First-principles data

crystal & system & theory & remark & initial-state oxygen 1s core-electron binding energy minus its mean value in the film without defects [eV] & initial-state contribution to the O 1s binding energy shift, referenced to the same atom with no defect present [eV] \\
\hline
low-density a-InGaZnO$_4$ (ρ = 5.24 g/cm³) & O atom (bonded to 1 Ga and 3 Zn; 3.74 Å from the defect) at an O vacancy (charge +2; the missing O was bonded to 1 In, 1 Ga and 1 Zn; nearest metals In at 1.8 Å, Zn at 2.1 Å, Ga at 2.5 Å, Zn at 2.8 Å and Zn at 3.1 Å) & r²SCAN & not checked against measurements; a learned potential made the glass; includes a lasting rearrangement of the glass; without the cell's charged background, about 0.2 eV higher per unit of positive charge; with the core hole its sign may differ & 0.14 & -0.11 \\